| compound | space group | theory | formation energy per atom [eV/atom] |
|---|---|---|---|
| GeVY | No. 139 | r2SCAN meta-GGA | -0.70 |